Simulation summary

| formula | space group | method | remark | result | measured |
|---|---|---|---|---|---|
| F-43m ZnSe(110) on Fddd RuAl2(001), fit 2 | - | r2SCAN+rVV10 with HSE06 band edges | - | valence band discontinuity ΔE_v (positive if higher in the film) -1.73 eV; conduction band discontinuity ΔE_c (positive if higher in the film) 0.0163 eV | - |
| C2/m TaSb2(20-1) on Fm-3m MgO(100) | - | r2SCAN+rVV10 | - | minimum atom–atom distance between film and substrate 3.21 angstrom; interface dipole potential 0.513 eV | - |
| ScF₃(110)/SrTiO₃(110) interface, coincidence cell 2 | - | r2SCAN+rVV10 with HSE06 band edges | - | valence band discontinuity ΔE_v (positive if higher in the film) -3.62 eV; conduction band discontinuity ΔE_c (positive if higher in the film) 1.84 eV | - |
| film of As(0001) on AlP(110) | - | r2SCAN+rVV10 | - | minimum atom–atom distance between film and substrate 2.37 angstrom; interface dipole potential -0.125 eV | - |
| CrIrO₄ | I4₁md | r²SCAN | - | calculated density 8.41 g cm⁻³; E_hull (compound itself excluded from the hull) 5 meV atom⁻¹; energy of cohesion 5.24 eV/atom; density of states at the Fermi level 0.32 per eV per atom | - |
| Al₂Ti₅N₃ | R3̄m | r²SCAN | - | shear modulus G 132 GPa; Young's modulus of elasticity 320 GPa | - |
| film of SnF₄(001) on WSe₂(0001) | - | r2SCAN+rVV10 | - | ideal work of separation (W_sep) 0.247 J/m2; minimum atom–atom distance between film and substrate 3.07 angstrom; interface dipole potential 1.83 eV | - |
| film of Nb₅B₆(010) on TlF(100) | - | r2SCAN+rVV10 | - | minimum atom–atom distance between film and substrate 2.02 angstrom; interface dipole potential 0.704 eV | - |
| film of Ta(110) on Ag₂MoO₄(110) | - | r2SCAN+rVV10 | - | minimum atom–atom distance between film and substrate 2.02 angstrom; interface dipole potential 0.101 eV | - |
| Sb10Se3 | R-3m | r2SCAN+rVV10 | - | in-plane strain for the best simple symmetry-conserving match to (0001)-oriented MoS₂ 24.95 % | - |
| P63/mmc WSe2(0001) on Cmcm BaPdS2(010) | - | r2SCAN+rVV10 | - | ideal work of separation (W_sep) 0.423 J/m2; minimum atom–atom distance between film and substrate 3.43 angstrom; interface dipole potential 0.594 eV | - |
| Cm AlGa3N4(010) [wurtzite (11-20)] on P-43m Cu3VS4(100) | - | r2SCAN+rVV10 | - | minimum atom–atom distance between film and substrate 1.89 angstrom | - |
| TiAlN₂(001) [rock salt (100)]/rhombohedral InSe(0001) | - | r2SCAN+rVV10 with HSE06 band edges | this method failed a lab check: a barrier's change between two metals on one substrate | electron barrier height 0.153 eV; hole barrier height 0.971 eV | - |
| film of LiI(100) on PdP₂O₆(010) | - | r2SCAN+rVV10 | - | minimum atom–atom distance between film and substrate 1.86 angstrom | - |
| a-Al₂O₃–Mo₃Pt interface | - | r2SCAN with HSE06 band edges | a learned potential made the glass; doubtful | hole barrier height 4.16 eV | - |
| film of Pt₂B(0001) on Ag(111) | - | r2SCAN+rVV10 | - | ideal work of separation (W_sep) 3.15 J/m2; minimum atom–atom distance between film and substrate 2.88 angstrom; Φ(film) − Φ(substrate) 0.953 eV | - |
| film of Ti₃AlC₂(0001) on InGaP₂(100) [zincblende (110)], coincidence cell 2 | - | r2SCAN+rVV10 | this method failed a lab check: work of separation | ideal work of separation (W_sep) 3.19 J/m2 | - |
| cubic ZnS(100)/cubic CsPbBr₃(100) interface | - | r2SCAN+rVV10 with HSE06 band edges | - | valence band discontinuity ΔE_v (positive if higher in the film) -0.767 eV; conduction band discontinuity ΔE_c (positive if higher in the film) 1.61 eV | - |
| Si(111) covered by Co | - | r2SCAN with HSE06 band edges | - | electron barrier height 0.689 eV; hole barrier height 0.430 eV | Co on Si: Schottky barrier for electrons = 0.61 eV (single crystal, (111) face, clean cleaved surface, I-V) |
| Ag₂SO₄(001)/Cu₂O(111) interface | - | r2SCAN+rVV10 with HSE06 band edges | - | valence band discontinuity ΔE_v (positive if higher in the film) -1.62 eV; conduction band discontinuity ΔE_c (positive if higher in the film) -0.410 eV | - |
| HfS2 on PtTeSe | - | r2SCAN+rVV10 with HSE06 band edges | this method failed a lab check: barrier for holes | valence band discontinuity ΔE_v (positive if higher in the bottom layer) 1.19 eV | - |
| Cu₃NbSe₄(110)/SrTiO₃(110) interface, coincidence cell 2 | - | r2SCAN+rVV10 with HSE06 band edges | - | valence band discontinuity ΔE_v (positive if higher in the film) 2.04 eV; conduction band discontinuity ΔE_c (positive if higher in the film) 0.848 eV | - |
| MgGeO₃(110)/SrO(100) interface | - | r2SCAN+rVV10 with HSE06 band edges | - | valence band discontinuity ΔE_v (positive if higher in the film) -1.69 eV; conduction band discontinuity ΔE_c (positive if higher in the film) -1.88 eV | - |
| film of Mo₃B₂(100) on FePt(001) | - | r2SCAN+rVV10 | - | ideal work of separation (W_sep) 5.29 J/m2; minimum atom–atom distance between film and substrate 2.11 angstrom; Φ(film) − Φ(substrate) -0.638 eV | - |